DFT results

formula & symmetry & case & theory & remark & ΔE_f [eV] \\
\hline
YbAl2Si2 & P-3m1 & neutral H interstitial, 30-atom cell, from the pure elements & r²SCAN+SOC & doubtful: it includes the strain energy of another functional's geometry & 0.53 \\
Mg9In2Sn & P4/mmm & neutral In vacancy, 24-atom cell, from the pure elements & DFT (LDA) & - & 1.49 \\
cubic TcTl2Cl6 & Fm-3m & neutral Tc_Tl center, 36-atom supercell, elemental reference states & DFT-PBEsol & doubtful: the cell's symmetry or starting geometry may have kept it from a lower structure & 6.77 \\
monoclinic Al4GaIn3As8 & Cm & neutral Va_In center (site 3 of 3), 32-atom supercell, elemental reference states & DFT-HSE06 & doubtful: it includes the strain energy of another functional's geometry & 4.01 \\
trigonal AlGa2InSe4 & P3m1 & neutral Al_Se center (site 3 of 8), 48-atom supercell, elemental reference states & rVV10 & - & 2.87 \\
Ru2GeSi & Fm-3m & neutral Ge-on-Ru antisite, 32-atom cell, from the pure elements & DFT-HSE06 & doubtful: it includes the strain energy of another functional's geometry & 5.33 \\
hexagonal BiGa5Sr5 & P-6m2 & neutral Va_Sr center (5-fold site), 33-atom supercell, elemental reference states & DFT-HSE06 & doubtful: it includes the strain energy of another functional's geometry & 1.50 \\
rhombohedral VZr4Hf3N8 & R-3m & neutral Va_N center (next to 3 Hf and 3 Zr), 32-atom supercell, elemental reference states & DFT-PBEsol & - & 3.50 \\
trigonal Ti2Hf4CN5 & P3m1 & neutral Va_C center, 48-atom supercell, elemental reference states & r²SCAN+SOC & doubtful: it includes the strain energy of another functional's geometry & 2.32 \\
triclinic TiNb2Ta3C6 & P1 & neutral Va_C center (site 5 of 6), 24-atom supercell, elemental reference states & r²SCAN+SOC & doubtful: it includes the strain energy of another functional's geometry & 0.80 \\
Ag2GaSnSe4 & I-4 & neutral Ga-on-Sn antisite, 40-atom cell, from the pure elements & optB88-vdW & doubtful: it includes the strain energy of another functional's geometry & -1.25 \\
Ge2Si & Pmm2 & neutral Si-on-Ge antisite (site 8 of 8), 48-atom cell, Si-rich & PET-MAD-S 1.6 (machine-learned potential) & - & 0.01 \\
δ-AlLiO2 & - & neutral Va_O center, 40-atom supercell, elemental reference states & MACE-MPA-0 (machine-learned potential) & - & 7.86 \\
CaPd2SiP & I4mm & neutral Si vacancy, 25-atom cell, from the pure elements & DFT-PBEsol & - & 2.05 \\
rhombohedral AlTi2C & R-3m & neutral Va_Ti center, 28-atom supercell, elemental reference states & PET-OMAD-S (machine-learned potential) & - & 5.03 \\
monoclinic ZnHgCd2Te4 & Pm & neutral Hg_Te center (next to 1 Cd, 1 Hg and 2 Zn), 32-atom supercell, elemental reference states & SG4 & doubtful: it includes the strain energy of another functional's geometry & 2.00 \\
tetragonal Ga9Zr2Y & P4/mmm & neutral Va_Zr center, 24-atom supercell, elemental reference states & DFT-r2SCAN & doubtful & 2.16 \\
tetragonal SnCu4Sr2Ge3 & P-4m2 & neutral Cu_Sn center, 40-atom supercell, elemental reference states & PET-OMat-S (machine-learned potential) & - & 0.71 \\
tetragonal ScYAs2O8 & I-4m2 & neutral Va_O center (site 2 of 2), 48-atom supercell, elemental reference states & r²SCAN+D3(BJ) & - & 2.75 \\
tetragonal AgRhMg5 & P4/mmm & neutral Ag_i center, 28-atom supercell, elemental reference states & rSCAN & doubtful: it includes the strain energy of another functional's geometry & -0.72 \\
orthorhombic SnCdKCs & Amm2 & neutral Va_Sn center (site 1 of 2), 32-atom supercell, elemental reference states & DFT-HSE06 & doubtful: it includes the strain energy of another functional's geometry & 1.32 \\
tetragonal Mo2V & I4/mmm & neutral C_i center, 27-atom cell, Mo-rich growth conditions & DFT-HSE06 & doubtful: it includes the strain energy of another functional's geometry & -0.13 \\
orthorhombic SnLa5Ge2 & Fmmm & neutral Va_Sn center, 32-atom supercell, elemental reference states & SOGGA & doubtful: it includes the strain energy of another functional's geometry & 3.37 \\
In3Ga3Se5Te & P3m1 & neutral In-on-Ga antisite (site 1 of 3), 48-atom cell, from the pure elements & DFT (LDA) & doubtful: it includes the strain energy of another functional's geometry & 0.16 \\